When B2 NiAl (Pm-3m) is calculated with HSE03, the density of states within about 0.2 eV of the Fermi level is 0.318 states/eV per atom and the mean Fermi velocity is 9.090 10⁵ m/s.